Simulation summary

When Co on Zn's site in wurtzite ZnO (P63mc) (neutral, 3 unpaired electrons) is calculated with DFT (PBEsol) (remark: sensitive to a small gap between the defect's levels), the on-site IFC of Co (softest axis) is 10.5 eV/Å², the on-site force constant of Co along the intermediate principal axis is 10.8 eV/Å² and the maximum principal value of the onsite force-constant tensor Φii of the cobalt atom is 10.8 eV/Å².